DFT results

Within hybrid DFT (HSE06), NbN (I4₁md) is found to have a computed bandgap energy of 0.9 eV. Experimentally, NbN (δ, cubic, Fm-3m) has a band gap of 0 eV (a metal, no gap).